compound	symmetry	case	lab value	method	remark	result
W3HfS8	P-6m2	-1% biaxial strain in the (0001) plane	-	PBE+D3(BJ)	-	DOS near E_F (about ±0.4 eV) 0.110 states/eV per atom; strain energy per atom 3.283 meV atom⁻¹; average of the two in-plane principal stresses (tension taken as positive) -2.805 GPa
MoW3Si8	C2/m, No. 12	pressure: 2 GPa	-	GGA-PBEsol	-	DOS near E_F (about ±0.4 eV) 0.124 states/eV per atom
Mo2WNbSe8	P3m1, No. 156	pressure: 8 GPa	-	LAK	-	DOS near E_F (about ±0.4 eV) 0.194 states/eV per atom
TaWS4	P-3m1, No. 164	-	-	LDA	doubtful	DOS near E_F (about ±0.4 eV) 0.327 states/eV per atom
Nb2Ta2Hf3N7	R3m, No. 160	-	-	GGA-PBE	-	DOS near E_F (about ±0.4 eV) 0.377 states/eV per atom
Nb3ZrC2N2	P-3m1, No. 164	P-3m1 atomic arrangement with 25% mixed pairs	-	LAK	-	DOS near E_F (about ±0.4 eV) 0.335 states/eV per atom
Fe2Y	P6_3/mmc, No. 194	FM spin arrangement	Fe2Y (cubic, Fd-3m): ordered moment 1.77 μB (for Fe, from net magnetization and neutron Y moment)	WC	-	DOS near E_F (about ±0.4 eV) 1.079 states/eV per atom; spin polarisation in the vicinity of the Fermi level -14.91 %; maximum local spin moment 1.697 Bohr magnetons
ScB7N8	Imm2, No. 44	-	-	PBE+D3(BJ)	-	DOS near E_F (about ±0.4 eV) 0.089 states/eV per atom